Computed values

| Crystal | Symmetry | System | Functional | Remark | Principal ⁶⁹Ga hyperfine value (smallest in size) [MHz] | Principal ⁶⁹Ga hyperfine value (middle in size) [MHz] | Principal ⁶⁹Ga hyperfine value (largest in size) [MHz] |
|---|---|---|---|---|---|---|---|
| zincblende GaAs | F-43m | Ga-on-As antisite neighboring a Ga-on-As antisite, charge +1, spin 1/2, about Cs symmetry, nucleus: Ga with 3 As at 2.44 to 2.46 Å and 1 Ga at 2.56 Å, 2.56 Å from the atom with the most spin, mean of 2 alike | HSE | the ground state is unsure; the isotropic part lacks core polarization | 121 | 124 | 256 |
| wurtzite GaN | P63mc | K on Ga's site, charge +1, spin 3/2, about Cs symmetry, nucleus: Ga with 4 N at 1.95 Å, 2.79 Å from the atom with the most spin | HSE | a state with opposed spins is lower; the ground state is unsure; the isotropic part lacks core polarization | -3.21 | -3.57 | -3.60 |
| zincblende GaP | - | Ga-on-P antisite, charge -1, spin 1/2, about Cs symmetry, nucleus: Ga with 4 P at 2.36 Å, 6.01 Å from the atom with the most spin, mean of 2 alike | HSE | the isotropic part lacks core polarization | 42.1 | 43.0 | 59.4 |
| monoclinic Ga2O3 | - | substitutional Be on the Ga site neighboring substitutional C on the O site, charge 0, spin 1/2, on the Ga site with 4 O at a mean 1.84 Å and the O site with 3 Ga at a mean 1.87 Å, about C1 symmetry, nucleus: Ga with 4 O at 1.81 to 2.01 Å, 2.83 Å from the atom with the most spin | HSE | this charge is never the stable one; the isotropic part lacks core polarization | 82.3 | 83.2 | 101 |